Computed values

Task: estimate the harmonic transition-state theory on optB88-vdW//rev-vdW-DF2 result for the reaction Ru(cymene)(chd)* → Ru(cyclo[CH2CHCHCHCHCH])(cymene)* + H* on Ru(0001) precovered with 5.7 NH per nm² (1.59 nm² cell, chd: 1,3-cyclohexadiene, cymene: p-cymene) (remark: the same calculation in rev-vdW-DF2 missed its lab check on clean surfaces' barriers; may be too fast, as any rise to the separated fragments isn't counted).
Answer: log10 of the forward rate constant in s⁻¹ at 200 °C 2.9, log10 of the forward rate constant in s⁻¹ at 300 °C 4.5 and log10 of the forward rate constant in s⁻¹ at 400 °C 5.7

Task: estimate the harmonic transition-state theory on optB88-vdW//rev-vdW-DF2 result for the HF(a) → F(a) + H(a) dissociation step on the Mo(110) facet (remark: the same calculation in rev-vdW-DF2 missed its lab check on barriers).
Answer: log10 of the forward rate constant in s⁻¹ at 200 °C 12.1, log10 of the forward rate constant in s⁻¹ at 300 °C 12.1, log10 of the forward rate constant in s⁻¹ at 400 °C 12.1, base-10 logarithm of the per-site reverse rate constant in s⁻¹ at 300 °C and unit coverages -2.1 and log10 of the reaction probability per gas-surface collision at 300 °C -0.1